Simulation summary

V_O–N complex near the a-Al$_2$O$_3$/a-InGaZn$_4$O$_7$ interface, in the amorphous InGaZn$_4$O$_7$, 2.2 Å away from interface 1 | HSE06 (remark: one site in one model; a metastable level; the glass itself may hold the carrier; this method missed its lab check) | E(+1/0) − E$_V$, with E$_V$ of amorphous InGaZn$_4$O$_7$ 0.68 eV
oxygen vacancy with 2 incorporated hydrogen atoms near the interface of amorphous HfO$_2$ on amorphous InGaZn$_4$O$_7$, in the amorphous InGaZn$_4$O$_7$, 0.6 Å away from interface 1 | TASK (remark: one site in one model; one charge is only metastable; the glass itself may hold the carrier; the same calculation in HSE06 missed its lab check) | E(+2/0) − E$_V$, with E$_V$ of amorphous InGaZn$_4$O$_7$ 2.29 eV